Computed values

| compound | space group | case | theory | remark | result |
|---|---|---|---|---|---|
| SrMg2As2 | P-3m1 | (11-20) surface, 17.6 Å film | DFT (r2SCAN) | - | calculated lowest direct bandgap 1.798 eV |
| TiPt9Cu2 | P4/mmm | V_Pt (q = 0) (site 4 of 4), 48-atom supercell | DFT-PBEsol | - | electronic density of states near the Fermi level (within about 0.4 eV) 0.864 states/eV per atom |
| Sc3Ir2Sn | P4/mmm | neutral Sn-on-Ir antisite, 24-atom cell | DFT (r2SCAN) | - | electronic density of states near the Fermi level (within about 0.4 eV) 0.409 states/eV per atom |
| Ti3C2Si | P63/mmc | Zr substituting for Ti (3-fold site), 1 in 24 | DFT-PBEsol | - | electronic density of states near the Fermi level (within about 0.4 eV) 0.300 states/eV per atom |
| La2Y3 | R-3m | - | r2SCAN+SOC | - | average volume per atom 34.6 Å³/atom |
| VHfTaC3 | I4mm | - | SevenNet-l3i5 (machine-learned potential) | - | average volume per atom 11.1 Å³/atom |
| Hf2AsP | R3m | V_Hf (q = 0) (site 2 of 2), 52-atom supercell, referenced to the pure elements | DFT-PBEsol | - | ΔEf 3.81 eV |
| ScNbAs | P4/nmm | Sn_Nb, substituted fraction x = 1/8 | DFT (r2SCAN) | - | lattice parameter a 3.879 Å; c 7.462 Å; average distance from the dopant site to its 8 nearest neighbors 2.808 Å; per-atom volume change ΔV/V0 1.376 % |
| CaYSeS | R3m | (11-20) slab, 9.9-Å-thick slab | hybrid DFT (HSE06) | - | calculated E_gap 0.00 eV |
| tetragonal lanthanum vanadate | I41/amd | Cu_V, substituted fraction x = 1/6 | DFT-PBEsol | doubtful: the moment doesn't fit the electron count, so bands are partly filled on this k-mesh | net spin magnetization integrated over the cell 2.667 μ_B; largest single-site spin moment (m_max) 0.786 μ_B |
| ScZr2Fe | P4mm | Hf_Zr (13-fold site), substituted fraction x = 1/16 | DFT-PBEsol | - | electronic density of states near the Fermi level (within about 0.4 eV) 1.034 states/eV per atom |
| SrGeTeO6 | P312 | (11-20) slab, 5.1-Å-thick slab | DFT (LDA) | doubtful: it includes the strain energy of another functional's geometry | E_surf 1.34 J/m2 |
| CdHg4S2Se3 | Imm2 | (100) surface, 4.3 Å film | hybrid DFT (HSE06) | - | ionization energy 6.00 eV |
| CaRhP | I41md | - | DFT-PBEsol | - | electronic density of states near the Fermi level (within about 0.2 eV) 0.448 states/eV per atom; polycrystalline shear modulus in the Voigt-Reuss-Hill approximation 39.55 GPa; Hill Young's modulus EH 106.0 GPa; C11 158.0 GPa; C12 60.55 GPa; C13 93.39 GPa |
| Zr3RhCo2Ga3 | - | (10-10) film, about 12 Å thick (on the ordered crystal's own axes) | DFT-PBEsol | - | work function 4.03 eV |
| CaZnPtGe2 | I-4m2 | - | PET-OMat-S (machine-learned potential) | - | polycrystalline shear modulus in the Voigt-Reuss-Hill approximation 20.18 GPa; Hill Young's modulus EH 55.64 GPa; C11 114.1 GPa; C12 37.55 GPa; C13 65.94 GPa; C33 136.5 GPa |
| Zr3Ga7 | C2/m | - | DFT-PBEsol | - | average volume per atom 17.1 Å³/atom |
| MgNi2Al | P4/mmm | - | mBEEF | doubtful: it includes the strain energy of another functional's geometry | formation energy -0.52 eV atom⁻¹ |
| β-InSe | P63/mmc | Ti substituting for In, 1 in 16 | rev-vdW-DF2 | - | substitution energy E_sub 0.12 eV |
| Ca2Pt4AuSn3 | P-4m2 | - | DFT (r2SCAN) | - | lattice parameter a 4.146 Å; c 12.35 Å |
| Ca3SbBr3 | Pm-3m | Sn_Sb, substituted fraction x = 1/4 | DFT (r2SCAN) | - | lattice parameter a 6.110 Å; average distance from the dopant site to its 6 nearest neighbors 3.064 Å; per-atom volume change ΔV/V0 0.429 % |
| HfZr2N | Cmc21 | (100) slab, 4.8-Å-thick slab | DFT (r2SCAN) | - | work function 3.22 eV |
| CaLa2ZrO6 | R-3 | (10-10) surface, 5.2 Å film | hybrid DFT (HSE06) | - | E_surf 1.06 J/m2 |
| CaHI (calcium hydride iodide) | P4/nmm | 2D form, 1-layer-thick film | r2SCAN+D3(BJ) | - | energy of cleavage 0.24 J/m2 |